{"formula": "PbZn₃STe₃", "sg": "R3m, rhombohedral", "xc": "MACE-MPA-0 (machine-learned potential)", "remark": "without LO-TO splitting", "highest-frequency Γ mode without LO–TO splitting [cm^-1]": 236}